DFT results

HSE06 + spin-orbit coupling gives n-type conduction in La₅Pb₃P (lanthanum lead phosphide) (space group P6₃/mcm, hexagonal) a thermopower at 600 K for a doping level of 1e+18 cm⁻³ of -31 uV/K, a thermopower at 600 K for a doping level of 1e+19 cm⁻³ of -35 uV/K, a thermopower at 600 K for a doping level of 1e+20 cm⁻³ of -70 uV/K and a thermopower at 600 K for a doping level of 1e+21 cm⁻³ of -72 uV/K.

r2SCAN + spin-orbit coupling predicts that n-type conduction in Li₃IrH₆ (lithium iridium hydride) (space group Pnma, orthorhombic) has a thermopower at 600 K for a doping level of 1e+18 cm⁻³ of -567 uV/K, a thermopower at 600 K for a doping level of 1e+19 cm⁻³ of -369 uV/K, a thermopower at 600 K for a doping level of 1e+20 cm⁻³ of -182 uV/K and a thermopower at 600 K for a doping level of 1e+21 cm⁻³ of -55 uV/K.

HSE06 + spin-orbit coupling predicts that n-type conduction in Cs₂NaTlF₆ (cesium sodium thallium fluoride) (space group Fm3̄m, cubic) has a thermopower at 600 K for a doping level of 1e+18 cm⁻³ of -546 uV/K, a thermopower at 600 K for a doping level of 1e+19 cm⁻³ of -349 uV/K, a thermopower at 600 K for a doping level of 1e+20 cm⁻³ of -166 uV/K and a thermopower at 600 K for a doping level of 1e+21 cm⁻³ of -46 uV/K.

r2SCAN + spin-orbit coupling predicts that n-type conduction in CsGaS₂-mC16 (space group C2/c, monoclinic) has a thermopower at 600 K for a doping level of 1e+18 cm⁻³ of -699 uV/K, a thermopower at 600 K for a doping level of 1e+19 cm⁻³ of -500 uV/K, a thermopower at 600 K for a doping level of 1e+20 cm⁻³ of -304 uV/K and a thermopower at 600 K for a doping level of 1e+21 cm⁻³ of -121 uV/K.

r2SCAN + spin-orbit coupling predicts that holes in BaCa2MgSi2O8 (space group P-3) (remark: The holes are so heavy that they may hop rather than move in bands, which the calculation assumes) has a thermopower at 600 K for a doping level of 1e+18 cm⁻³ of 838 uV/K, a thermopower at 600 K for a doping level of 1e+19 cm⁻³ of 640 uV/K, a thermopower at 600 K for a doping level of 1e+20 cm⁻³ of 442 uV/K and a thermopower at 600 K for a doping level of 1e+21 cm⁻³ of 244 uV/K.

HSE06 + spin-orbit coupling predicts that holes in MgGeF₆ (space group R3̄, rhombohedral) (remark: The holes are so heavy that they may hop rather than move in bands, which the calculation assumes) has a thermopower at 600 K for a doping level of 1e+18 cm⁻³ of 919 uV/K, a thermopower at 600 K for a doping level of 1e+19 cm⁻³ of 721 uV/K, a thermopower at 600 K for a doping level of 1e+20 cm⁻³ of 522 uV/K and a thermopower at 600 K for a doping level of 1e+21 cm⁻³ of 324 uV/K.

HSE06 + spin-orbit coupling predicts that n-type conduction in LuMoO₄Cl (space group P1̄, triclinic) has a thermopower at 600 K for a doping level of 1e+18 cm⁻³ of -664 uV/K, a thermopower at 600 K for a doping level of 1e+19 cm⁻³ of -466 uV/K, a thermopower at 600 K for a doping level of 1e+20 cm⁻³ of -272 uV/K and a thermopower at 600 K for a doping level of 1e+21 cm⁻³ of -109 uV/K.

HSE06 + spin-orbit coupling predicts that holes in BeSiAsP (space group I212121) has a thermopower at 600 K for a doping level of 1e+18 cm⁻³ of 592 uV/K, a thermopower at 600 K for a doping level of 1e+19 cm⁻³ of 396 uV/K, a thermopower at 600 K for a doping level of 1e+20 cm⁻³ of 214 uV/K and a thermopower at 600 K for a doping level of 1e+21 cm⁻³ of 81 uV/K.

r2SCAN + spin-orbit coupling predicts that holes in Bi₃O₃S (space group R3̄, rhombohedral) (remark: The undoped crystal's own electrons and holes change the coefficient by 10 μV/K or more up to 10²¹ per cm³ at 300 K, up to 10²¹ at 600 K and up to 10²¹ at 900 K, and the second set's often at heavier doping and lower temperature too. Those values hang on the overlap, and on giving electrons and holes the same relaxation time. r2SCAN can close a real gap. HSE06 gives these bands no gap) has a thermopower at 600 K for a doping level of 1e+18 cm⁻³ of 4 uV/K, a thermopower at 600 K for a doping level of 1e+19 cm⁻³ of 4 uV/K, a thermopower at 600 K for a doping level of 1e+20 cm⁻³ of 5 uV/K and a thermopower at 600 K for a doping level of 1e+21 cm⁻³ of 14 uV/K.

HSE06 + spin-orbit coupling predicts that n-type conduction in scheelite-type SrMoO₄ (space group I4₁/a, tetragonal) has a thermopower at 600 K for a doping level of 1e+18 cm⁻³ of -717 uV/K, a thermopower at 600 K for a doping level of 1e+19 cm⁻³ of -519 uV/K, a thermopower at 600 K for a doping level of 1e+20 cm⁻³ of -324 uV/K and a thermopower at 600 K for a doping level of 1e+21 cm⁻³ of -149 uV/K.

HSE06 + spin-orbit coupling predicts that n-type conduction in Cu₂Nb₈O₂₁ (copper niobium oxide) (space group C2/m, monoclinic) has a thermopower at 600 K for a doping level of 1e+18 cm⁻³ of -715 uV/K, a thermopower at 600 K for a doping level of 1e+19 cm⁻³ of -516 uV/K, a thermopower at 600 K for a doping level of 1e+20 cm⁻³ of -318 uV/K and a thermopower at 600 K for a doping level of 1e+21 cm⁻³ of -120 uV/K.

HSE06 + spin-orbit coupling gives n-type conduction in Cs₃IO₅ (space group Cmcm, orthorhombic) a thermopower at 600 K for a doping level of 1e+18 cm⁻³ of -509 uV/K, a thermopower at 600 K for a doping level of 1e+19 cm⁻³ of -313 uV/K, a thermopower at 600 K for a doping level of 1e+20 cm⁻³ of -136 uV/K and a thermopower at 600 K for a doping level of 1e+21 cm⁻³ of -42 uV/K.

HSE06 + spin-orbit coupling predicts that holes in Y₂CrO₆ (yttrium chromium oxide) (space group C2/c, monoclinic) has a thermopower at 600 K for a doping level of 1e+18 cm⁻³ of 824 uV/K, a thermopower at 600 K for a doping level of 1e+19 cm⁻³ of 626 uV/K, a thermopower at 600 K for a doping level of 1e+20 cm⁻³ of 428 uV/K and a thermopower at 600 K for a doping level of 1e+21 cm⁻³ of 230 uV/K.

HSE06 + spin-orbit coupling predicts that holes in SrCaAs2 (space group P-62m) has a thermopower at 600 K for a doping level of 1e+18 cm⁻³ of 342 uV/K, a thermopower at 600 K for a doping level of 1e+19 cm⁻³ of 311 uV/K, a thermopower at 600 K for a doping level of 1e+20 cm⁻³ of 147 uV/K and a thermopower at 600 K for a doping level of 1e+21 cm⁻³ of 56 uV/K.

HSE06 + spin-orbit coupling predicts that n-type conduction in SrTi(BO₃)₂ (space group R3̄, rhombohedral) has a thermopower at 600 K for a doping level of 1e+18 cm⁻³ of -794 uV/K, a thermopower at 600 K for a doping level of 1e+19 cm⁻³ of -595 uV/K, a thermopower at 600 K for a doping level of 1e+20 cm⁻³ of -398 uV/K and a thermopower at 600 K for a doping level of 1e+21 cm⁻³ of -212 uV/K.

HSE06 + spin-orbit coupling gives n-type conduction in ordered Cd₀.₈Zn₀.₂Se (space group R3m, rhombohedral) a thermopower at 600 K for a doping level of 1e+18 cm⁻³ of -312 uV/K, a thermopower at 600 K for a doping level of 1e+19 cm⁻³ of -138 uV/K and a thermopower at 600 K for a doping level of 1e+20 cm⁻³ of -41 uV/K.

r2SCAN + spin-orbit coupling predicts that n-type conduction in Ag₂HgGeTeS₃ (space group Cm, monoclinic) (remark: The undoped crystal's own electrons and holes change the coefficient by 10 μV/K or more up to 10¹⁸ per cm³ at 600 K and up to 10¹⁹ at 900 K, and the second set's often at heavier doping and lower temperature too. Those values hang on the gap, and on giving electrons and holes the same relaxation time. r2SCAN usually makes a gap too narrow. HSE06 gives these bands a gap of 0.80 eV) has a thermopower at 600 K for a doping level of 1e+18 cm⁻³ of -167 uV/K, a thermopower at 600 K for a doping level of 1e+19 cm⁻³ of -146 uV/K and a thermopower at 600 K for a doping level of 1e+20 cm⁻³ of -62 uV/K.

r2SCAN + spin-orbit coupling predicts that holes in Sb₂SiTe₄ (space group R3̄m, rhombohedral) (remark: The undoped crystal's own electrons and holes change the coefficient by 10 μV/K or more up to 10¹⁸ per cm³ at 300 K, up to 10¹⁹ at 600 K and up to 10²⁰ at 900 K, and the second set's often at heavier doping and lower temperature too. Those values hang on the gap, and on giving electrons and holes the same relaxation time. r2SCAN usually makes a gap too narrow. HSE06 gives these bands a gap of 0.13 eV) has a thermopower at 600 K for a doping level of 1e+18 cm⁻³ of 80 uV/K, a thermopower at 600 K for a doping level of 1e+19 cm⁻³ of 148 uV/K, a thermopower at 600 K for a doping level of 1e+20 cm⁻³ of 195 uV/K and a thermopower at 600 K for a doping level of 1e+21 cm⁻³ of 67 uV/K.

HSE06 + spin-orbit coupling gives holes in Sn₂P₂S₆ (space group R3̄, rhombohedral) a thermopower at 600 K for a doping level of 1e+18 cm⁻³ of 695 uV/K, a thermopower at 600 K for a doping level of 1e+19 cm⁻³ of 497 uV/K, a thermopower at 600 K for a doping level of 1e+20 cm⁻³ of 300 uV/K and a thermopower at 600 K for a doping level of 1e+21 cm⁻³ of 116 uV/K.

r2SCAN + spin-orbit coupling gives holes in Na₂Pt(OH)₆ (space group P3̄, trigonal) (remark: The holes are so heavy that they may hop rather than move in bands, which the calculation assumes) a thermopower at 600 K for a doping level of 1e+18 cm⁻³ of 831 uV/K, a thermopower at 600 K for a doping level of 1e+19 cm⁻³ of 633 uV/K, a thermopower at 600 K for a doping level of 1e+20 cm⁻³ of 434 uV/K and a thermopower at 600 K for a doping level of 1e+21 cm⁻³ of 232 uV/K.

HSE06 + spin-orbit coupling gives holes in Ba₃V₂S₈ (barium vanadium sulfide) (space group R3̄m, rhombohedral) a thermopower at 600 K for a doping level of 1e+18 cm⁻³ of 620 uV/K, a thermopower at 600 K for a doping level of 1e+19 cm⁻³ of 423 uV/K, a thermopower at 600 K for a doping level of 1e+20 cm⁻³ of 237 uV/K and a thermopower at 600 K for a doping level of 1e+21 cm⁻³ of 118 uV/K.

r2SCAN + spin-orbit coupling gives n-type conduction in Zr₃GeO₈ (space group I4̄2m, tetragonal) a thermopower at 600 K for a doping level of 1e+18 cm⁻³ of -768 uV/K, a thermopower at 600 K for a doping level of 1e+19 cm⁻³ of -569 uV/K, a thermopower at 600 K for a doping level of 1e+20 cm⁻³ of -373 uV/K and a thermopower at 600 K for a doping level of 1e+21 cm⁻³ of -189 uV/K.

r2SCAN + spin-orbit coupling predicts that n-type conduction in Ca-Cd-Sn compound CaCdSn (space group P6̄2m, hexagonal) (remark: The undoped crystal's own electrons and holes change the coefficient by 10 μV/K or more up to 10²⁰ per cm³ at 300 K, up to 10²¹ at 600 K and up to 10²¹ at 900 K, and the second set's often at heavier doping and lower temperature too. Those values hang on the overlap, and on giving electrons and holes the same relaxation time. r2SCAN can close a real gap. HSE06 gives these bands no gap) has a thermopower at 600 K for a doping level of 1e+18 cm⁻³ of -79 uV/K, a thermopower at 600 K for a doping level of 1e+19 cm⁻³ of -79 uV/K, a thermopower at 600 K for a doping level of 1e+20 cm⁻³ of -83 uV/K and a thermopower at 600 K for a doping level of 1e+21 cm⁻³ of -53 uV/K.

r2SCAN + spin-orbit coupling gives holes in CaBe2P2 (space group P-3m1) (remark: The undoped crystal's own electrons and holes change the coefficient by 10 μV/K or more up to 10¹⁸ per cm³ at 900 K, and the second set's often at heavier doping and lower temperature too. Those values hang on the gap, and on giving electrons and holes the same relaxation time. r2SCAN usually makes a gap too narrow. HSE06 gives these bands a gap of 1.36 eV) a thermopower at 600 K for a doping level of 1e+18 cm⁻³ of 535 uV/K, a thermopower at 600 K for a doping level of 1e+19 cm⁻³ of 340 uV/K, a thermopower at 600 K for a doping level of 1e+20 cm⁻³ of 160 uV/K and a thermopower at 600 K for a doping level of 1e+21 cm⁻³ of 53 uV/K.